First-principles data

## epsilon-FeSi (space group P213)
r2SCAN results
remark: the magnetic order is undecided
magnetic moment per atom: 0.00 μB/atom
experiment: FeSi (phase not stated): saturation moment per atom 0.1 μB (5 K, disordered alloy, per Fe atom, magnetisation measurements)